Relaxed structures from a DFT study of the reaction O-Si(SiCl3)Cl2* + NH3 → O-SiCl2(NH2)* + SiHCl3 (co-reactant's ligand exchange; following O-H* + Si2Cl6 → O-Si(SiCl3)Cl2* + HCl; the grafted Si is bonded to one O of the surface; SiCl3 = trichlorosilyl) on α-cristobalite SiO2(101) with 4.9 single silanols per nm²

They can include metastable forms, forms that only their symmetry keeps from distorting, and reference structures, such as a clean host or a free molecule. Many lattices were held, and may come from another functional. Learned potentials proposed many of the starting structures, and made any amorphous part.

A slab (5 Cl, 18 H, 1 N, 64 O and 34 Si atoms), relaxed in r2SCAN+rVV10 with the first 40 atoms held:
122
Lattice="12.8567 0 0 -2.0524 12.6918 0 0 0 27.5" pbc="T T F"
H 7.08 2.814 6
H 3.353 5.987 6
H -0.375 9.16 6
H 8.755 12.333 6
H 1.73 0.184 6.474
H 10.859 3.357 6.474
H 7.132 6.53 6.474
H 3.405 9.703 6.474
O 5.86 1.102 7.332
O 2.133 4.275 7.332
O 11.262 7.448 7.332
O 7.535 10.621 7.332
Si 6.589 2.542 7.355
Si 2.862 5.715 7.355
Si -0.866 8.888 7.355
Si 8.264 12.061 7.355
Si 2.254 0.294 7.843
O 9.266 0.518 7.774
Si 11.383 3.467 7.843
O 5.539 3.691 7.774
Si 7.656 6.64 7.843
O 1.812 6.864 7.774
Si 3.929 9.813 7.843
O 10.942 10.037 7.774
O 0 2.816 7.898
O 9.129 5.989 7.898
O 5.402 9.162 7.898
O 1.675 12.335 7.898
Si 5.232 0.017 8.345
O 2.383 1.84 8.29
Si 1.505 3.19 8.345
O 11.512 5.013 8.29
Si 10.634 6.363 8.345
O 7.785 8.186 8.29
Si 6.907 9.536 8.345
O 4.058 11.358 8.29
O 7.806 2.577 8.414
O 4.078 5.75 8.414
O 0.351 8.923 8.414
O 9.48 12.096 8.414
Si 10.774 11.237 8.846
Si 9.109 1.721 8.853
O 10.409 2.677 8.864
Si 5.378 4.892 8.851
O 6.679 5.85 8.866
Si 1.648 8.065 8.856
O 2.957 9.015 8.867
O -0.773 12.186 8.868
O 5.247 0.635 9.839
O 1.547 3.832 9.824
O 10.676 7.021 9.815
O 6.939 10.133 9.845
O 5.191 4.312 10.348
O 10.503 10.657 10.323
O 8.943 1.161 10.36
O 1.434 7.498 10.354
O 0.135 2.131 11.23
O 9.215 5.339 11.189
Si 4.618 0.386 11.306
Si 0.897 3.559 11.271
Si 10.007 6.75 11.25
Si 6.303 9.945 11.312
O 1.817 11.646 11.316
O 5.463 8.562 11.365
O -0.142 4.748 11.613
O 8.978 7.944 11.601
O 5.333 11.201 11.601
O 3.601 1.59 11.662
Si 11.079 10.831 11.824
Si 9.456 1.392 11.882
Si 5.686 4.519 11.876
Si 1.922 7.677 11.889
O -0.317 10.16 11.884
O 10.916 0.755 12.128
O 7.167 3.919 12.102
O 3.394 7.03 12.068
O -1.622 12.388 12.221
O 9.574 2.958 12.256
Si 8.707 4.317 12.346
O 5.783 6.086 12.264
O 2.049 9.228 12.317
O 5.8 0.429 12.415
Si 12.478 1.084 12.364
O 2.055 3.582 12.4
O 11.162 6.745 12.381
Si 4.918 7.442 12.392
O 7.476 9.938 12.434
Si 1.165 10.588 12.367
Si 3.38 2.738 12.788
O 4.657 3.732 12.842
Si -0.381 5.876 12.752
O 0.891 6.87 12.844
Si 8.806 9.06 12.761
O 10.063 10.072 12.829
Si 5.102 12.313 12.752
O 8.403 0.641 12.852
O -0.139 1.746 13.833
O 8.907 5.043 13.795
O 1.018 11.228 13.832
O 5.111 8.084 13.884
H 0.757 1.665 14.192
O 3.038 2.104 14.241
H 9.805 5.003 14.158
O -0.749 5.164 14.169
H 8.63 7.392 14.235
O 8.597 8.357 14.21
O 4.96 11.537 14.151
H -0.359 4.301 14.349
H 1.753 11.46 14.422
H 4.863 7.536 14.639
H 3.678 1.524 14.676
H 6.411 9.45 14.874
H 7.292 10.819 15.066
N 6.583 10.237 15.51
Cl 2.24 8.843 15.822
Si 4.935 11.321 15.759
Cl 2.976 12.469 15.954
H 6.994 9.855 16.359
Si 3.822 9.573 16.876
Cl 5.982 12.63 16.96
Cl 5.083 7.945 17.183
Cl 3.217 10.166 18.721

A slab (5 Cl, 18 H, 1 N, 64 O and 34 Si atoms), relaxed in r2SCAN+rVV10 with the first 40 atoms held:
122
Lattice="12.8567 0 0 -2.0524 12.6918 0 0 0 27.5" pbc="T T F"
H 7.08 2.814 6
H 3.353 5.987 6
H -0.375 9.16 6
H 8.755 12.333 6
H 1.73 0.184 6.474
H 10.859 3.357 6.474
H 7.132 6.53 6.474
H 3.405 9.703 6.474
O 5.86 1.102 7.332
O 2.133 4.275 7.332
O 11.262 7.448 7.332
O 7.535 10.621 7.332
Si 6.589 2.542 7.355
Si 2.862 5.715 7.355
Si -0.866 8.888 7.355
Si 8.264 12.061 7.355
Si 2.254 0.294 7.843
O 9.266 0.518 7.774
Si 11.383 3.467 7.843
O 5.539 3.691 7.774
Si 7.656 6.64 7.843
O 1.812 6.864 7.774
Si 3.929 9.813 7.843
O 10.942 10.037 7.774
O 0 2.816 7.898
O 9.129 5.989 7.898
O 5.402 9.162 7.898
O 1.675 12.335 7.898
Si 5.232 0.017 8.345
O 2.383 1.84 8.29
Si 1.505 3.19 8.345
O 11.512 5.013 8.29
Si 10.634 6.363 8.345
O 7.785 8.186 8.29
Si 6.907 9.536 8.345
O 4.058 11.358 8.29
O 7.806 2.577 8.414
O 4.078 5.75 8.414
O 0.351 8.923 8.414
O 9.48 12.096 8.414
Si 5.374 4.893 8.849
Si 10.778 11.238 8.848
Si 9.108 1.721 8.854
O 10.409 2.676 8.867
O 6.682 5.843 8.868
Si 1.648 8.066 8.85
O 2.957 9.017 8.867
O -0.773 12.19 8.867
O 5.254 0.632 9.84
O 1.551 3.831 9.824
O 10.655 6.991 9.836
O 6.971 10.151 9.831
O 5.139 4.321 10.34
O 1.418 7.501 10.342
O 10.554 10.655 10.334
O 8.945 1.159 10.366
O 0.152 2.121 11.225
Si 4.64 0.359 11.307
Si 0.92 3.548 11.278
O 9.281 5.307 11.29
Si 10.072 6.721 11.315
O 5.577 8.456 11.287
Si 6.342 9.877 11.284
O 1.849 11.616 11.317
O -0.118 4.724 11.648
O 5.293 11.075 11.581
O 3.624 1.546 11.692
O 9.038 7.905 11.71
Si -1.728 10.836 11.837
Si 9.465 1.344 11.889
O 7.166 3.829 11.949
Si 5.693 4.481 11.851
O 3.456 7.007 11.933
Si 1.978 7.652 11.852
O -0.271 10.158 11.945
O 10.938 0.729 12.12
O -1.577 12.396 12.227
O 9.526 2.889 12.348
O 5.833 6.03 12.296
O 2.126 9.201 12.306
O 5.845 0.381 12.398
Si 12.499 1.079 12.359
O 2.089 3.546 12.393
Si 8.668 4.263 12.359
O 11.258 6.73 12.405
Si 4.967 7.39 12.354
O 7.515 9.942 12.399
Si 1.233 10.554 12.386
Si 5.111 12.206 12.71
O 8.454 0.489 12.837
Si 3.407 2.709 12.804
O 4.696 3.686 12.843
Si -0.288 5.859 12.801
O 0.982 6.859 12.837
Si 8.843 9.084 12.798
O 10.093 10.105 12.84
O -0.161 1.743 13.834
O 8.756 5.021 13.795
O 5.098 7.974 13.863
O 1.169 11.172 13.87
H 4.561 8.734 14.108
O 4.956 11.432 14.127
H 0.74 1.74 14.191
O 3.064 2.09 14.262
H -0.586 4.228 14.294
O -0.455 5.181 14.256
O 8.619 8.522 14.303
H 8.499 7.571 14.408
H 1.936 11.398 14.415
H 7.596 11.809 14.54
H 8.502 4.509 14.571
H 3.713 1.537 14.716
H 7.24 10.282 15.044
Cl 6.888 2.713 15.264
N 7.204 11.269 15.314
Si 5.281 11.827 15.684
Cl 9.96 1.706 15.824
H 7.83 11.379 16.11
Cl 3.158 12.477 16.066
Si 7.992 1.312 16.284
Cl 5.195 10.31 17.072
Cl 7.743 1.596 18.281

A slab (5 Cl, 18 H, 1 N, 64 O and 34 Si atoms), relaxed in r2SCAN+rVV10 with the first 40 atoms held:
122
Lattice="12.8567 0 0 -2.0524 12.6918 0 0 0 27.5" pbc="T T F"
H 7.08 2.814 6
H 3.353 5.987 6
H -0.375 9.16 6
H 8.755 12.333 6
H 1.73 0.184 6.474
H 10.859 3.357 6.474
H 7.132 6.53 6.474
H 3.405 9.703 6.474
O 5.86 1.102 7.332
O 2.133 4.275 7.332
O 11.262 7.448 7.332
O 7.535 10.621 7.332
Si 6.589 2.542 7.355
Si 2.862 5.715 7.355
Si -0.866 8.888 7.355
Si 8.264 12.061 7.355
Si 2.254 0.294 7.843
O 9.266 0.518 7.774
Si 11.383 3.467 7.843
O 5.539 3.691 7.774
Si 7.656 6.64 7.843
O 1.812 6.864 7.774
Si 3.929 9.813 7.843
O 10.942 10.037 7.774
O 0 2.816 7.898
O 9.129 5.989 7.898
O 5.402 9.162 7.898
O 1.675 12.335 7.898
Si 5.232 0.017 8.345
O 2.383 1.84 8.29
Si 1.505 3.19 8.345
O 11.512 5.013 8.29
Si 10.634 6.363 8.345
O 7.785 8.186 8.29
Si 6.907 9.536 8.345
O 4.058 11.358 8.29
O 7.806 2.577 8.414
O 4.078 5.75 8.414
O 0.351 8.923 8.414
O 9.48 12.096 8.414
Si 9.105 1.718 8.844
Si 5.379 4.892 8.848
Si 10.777 11.239 8.85
O 10.407 2.676 8.866
O 6.68 5.849 8.867
Si 1.653 8.067 8.853
O 2.954 9.024 8.867
O -0.772 12.189 8.867
O 5.265 0.652 9.824
O 1.541 3.817 9.837
O 10.628 6.995 9.832
O 6.927 10.189 9.818
O 8.907 1.104 10.32
O 5.189 4.301 10.34
O 10.558 10.664 10.342
O 1.487 7.494 10.356
Si 4.647 0.435 11.291
O 0.151 2.159 11.306
Si 0.922 3.58 11.31
Si 10.052 6.776 11.325
O 5.577 8.521 11.309
Si 6.321 9.96 11.291
O 1.808 11.712 11.332
O 9.278 5.357 11.378
O 3.628 1.64 11.618
O 5.276 11.142 11.638
O -0.079 4.793 11.668
O 9.026 7.968 11.701
Si 9.48 1.3 11.82
Si 5.752 4.494 11.845
Si -1.731 10.857 11.846
Si 2.021 7.684 11.874
O 10.941 0.636 11.97
O 7.21 3.825 12.017
O -0.265 10.187 11.956
O 3.502 7.071 12.068
O 9.62 2.865 12.178
O 5.899 6.06 12.216
O -1.553 12.416 12.239
O 2.135 9.25 12.277
O 5.84 0.49 12.378
Si 12.447 1.063 12.362
O 2.095 3.571 12.431
Si 8.744 4.206 12.372
O 11.276 6.817 12.372
Si 5.044 7.421 12.37
O 7.523 10.018 12.366
Si 1.245 10.592 12.354
Si 5.099 12.309 12.748
O 8.453 0.557 12.814
Si 3.446 2.758 12.779
O 4.718 3.753 12.847
Si -0.285 5.945 12.799
Si 8.819 9.142 12.794
O 1.016 6.903 12.86
O 10.111 10.115 12.863
O 12.449 1.643 13.873
O 8.943 4.769 13.887
O 5.207 7.997 13.893
O 1.393 11.097 13.899
H 1.111 11.986 14.145
H 0.396 2.022 14.24
O 3.216 2.02 14.213
H 6.111 7.994 14.241
O 8.514 8.437 14.226
O 4.822 11.598 14.163
O -0.494 5.316 14.274
H 11.464 5.04 14.486
H 8.645 4.204 14.606
H 3.952 1.963 14.831
H 8.557 9.001 15.007
H 4.178 9.297 15.074
H 2.785 10.196 15.053
N 3.63 9.989 15.599
Si 4.597 11.742 15.771
Cl 7.622 1.013 15.966
Cl 8.126 11.209 16.085
H 3.338 9.569 16.477
Cl 2.808 12.479 16.591
Si 6.344 10.839 17.048
Cl 6.228 8.775 17.186
Cl 6.449 11.569 18.941

A slab (5 Cl, 18 H, 1 N, 64 O and 34 Si atoms), relaxed in r2SCAN+rVV10 with the first 40 atoms held:
122
Lattice="12.8567 0 0 -2.0524 12.6918 0 0 0 27.5" pbc="T T F"
H 7.08 2.814 6
H 3.353 5.987 6
H -0.375 9.16 6
H 8.755 12.333 6
H 1.73 0.184 6.474
H 10.859 3.357 6.474
H 7.132 6.53 6.474
H 3.405 9.703 6.474
O 5.86 1.102 7.332
O 2.133 4.275 7.332
O 11.262 7.448 7.332
O 7.535 10.621 7.332
Si 6.589 2.542 7.355
Si 2.862 5.715 7.355
Si -0.866 8.888 7.355
Si 8.264 12.061 7.355
Si 2.254 0.294 7.843
O 9.266 0.518 7.774
Si 11.383 3.467 7.843
O 5.539 3.691 7.774
Si 7.656 6.64 7.843
O 1.812 6.864 7.774
Si 3.929 9.813 7.843
O 10.942 10.037 7.774
O 0 2.816 7.898
O 9.129 5.989 7.898
O 5.402 9.162 7.898
O 1.675 12.335 7.898
Si 5.232 0.017 8.345
O 2.383 1.84 8.29
Si 1.505 3.19 8.345
O 11.512 5.013 8.29
Si 10.634 6.363 8.345
O 7.785 8.186 8.29
Si 6.907 9.536 8.345
O 4.058 11.358 8.29
O 7.806 2.577 8.414
O 4.078 5.75 8.414
O 0.351 8.923 8.414
O 9.48 12.096 8.414
Si 9.109 1.721 8.852
O 10.41 2.677 8.865
Si 5.379 4.892 8.851
O 6.68 5.85 8.865
Si 1.651 8.065 8.854
O 2.953 9.022 8.867
Si 10.776 11.237 8.851
O -0.774 12.189 8.868
O 5.221 0.64 9.836
O 1.536 3.833 9.823
O 10.673 7.016 9.818
O 6.928 10.169 9.829
O 5.2 4.299 10.342
O 10.536 10.659 10.339
O 8.938 1.159 10.358
O 1.461 7.489 10.353
O 0.12 2.141 11.242
O 9.206 5.349 11.208
Si 4.577 0.426 11.301
Si 0.874 3.575 11.266
Si 9.994 6.763 11.253
O 5.445 8.558 11.28
Si 6.267 9.95 11.282
O 1.717 11.715 11.322
O -0.166 4.768 11.596
O 8.973 7.967 11.585
O 5.283 11.191 11.599
O 3.592 1.655 11.656
Si 9.44 1.389 11.883
Si 5.693 4.545 11.867
Si 1.939 7.683 11.89
Si 11.057 10.836 11.862
O -0.335 10.181 12.011
O 10.902 0.76 12.137
O 7.16 3.922 12.123
O 3.411 7.069 12.127
O 5.821 6.119 12.191
O 9.56 2.955 12.257
O 2.045 9.247 12.29
O -1.647 12.396 12.256
O 5.774 0.445 12.39
Si 12.459 1.099 12.378
O 2.026 3.62 12.4
Si 8.702 4.319 12.361
O 11.15 6.768 12.386
Si 4.953 7.468 12.383
O 7.434 9.95 12.403
Si 1.18 10.609 12.38
Si -0.389 5.897 12.739
Si 8.747 9.072 12.75
Si 5.067 12.324 12.729
O 8.383 0.626 12.841
Si 3.368 2.803 12.785
O 4.64 3.8 12.839
O 0.886 6.888 12.832
O 10.022 10.066 12.842
O -0.157 1.769 13.845
O 8.925 5.031 13.813
O 5.146 8.062 13.88
O 1.309 11.275 13.854
O 4.868 11.567 14.149
H 0.743 1.701 14.197
O 3.035 2.17 14.242
H 9.826 4.971 14.164
O -0.743 5.18 14.16
H 8.698 7.397 14.231
H 6.055 8.174 14.189
O 8.425 8.321 14.159
H -0.343 4.319 14.329
H 1.632 10.722 14.573
H 3.773 1.812 14.753
Cl 6.155 1.864 15.419
Si 4.828 11.317 15.718
Cl 3.345 9.939 16.152
Cl 6.598 10.458 16.307
Si 6.437 0.495 17.051
Cl 4.54 0.733 17.864
Cl 7.997 1.519 17.947
H 3.976 11.034 18.666
H 5.591 11.386 18.69
N 4.657 11.79 18.694
H 4.532 12.303 19.562
